Computed values

r²SCAN+rVV10 gives a neutral germanium antisite on the chromium site in V6CrGe (space group Pm-3) (32-atom host supercell, chemical potentials taken from the elemental phases) a formation enthalpy of -2.05 eV.

DFT-PBEsol predicts that Hf2S (dihafnium sulfide) (space group P-3m1) has a cell volume per atom of 18.8 A^3/atom.

MACE-MPA-0 (machine-learned potential) gives Sc4AgZn5 (space group P4/mmm) an elastic stiffness constant C44 of 52.59 GPa, a Poisson's ratio from the Hill-averaged bulk and shear moduli of 0.272, a polycrystalline longitudinal sound velocity of 4.419 km/s, a transverse sound velocity v_t of the polycrystalline aggregate of 2.473 km/s and a Debye characteristic temperature from elastic data of 312.1 K.

DFT-HSE06 predicts that TaNb2Mo3 (space group Cmmm) has a theoretical VBM–CBM gap of 0.00 eV.

HISS predicts that the (110) surface plane of Cs2NaTiF6 (space group Fm-3m) (6.2 Å thin film) (remark: doubtful: this k-mesh is coarse for a metal) has an ionization potential (IP) of 5.22 eV.

DFT-HSE06 gives Ni3Te2Se4 (space group C2/m) (remark: doubtful: it includes the strain energy of another functional's geometry) a formation energy of -0.24 eV/atom.

DD-RSH-CAM gives gallium substituting for aluminum in K2Al2O3F2 (space group C2/m) (12.5% Ga doping) a theoretical largest E_g near the Fermi energy of 8.938 eV and a theoretical HOMO-LUMO gap of 8.938 eV.

DFT-HSE06 gives the (001) surface plane of Nb3MoRu (space group Cmcm) (9.0 Å thin film) (remark: doubtful: it includes the strain energy of another functional's geometry) a specific surface energy of 2.89 J/m².

DFT-PBEsol gives TiCo8 (space group I4/mmm) (remark: without LO-TO splitting) a top zone-centre optical mode of 273 cm^-1.

rev-vdW-DF2 gives the (001) surface of PtSbSe (space group P213) (6.3 Å film) a work function Φ of 4.80 eV.

DFT-PBEsol gives tantalum substituting for niobium (next to 12 Co and 4 Nb) in TiNb3Co8 (space group P3m1) (1 out of 9) a substitution energy E_sub of -0.18 eV.

MACE-MPA-0 (machine-learned potential) predicts that MoCoNiSi3 (space group Pm) has a cell volume per atom of 13.8 A^3/atom.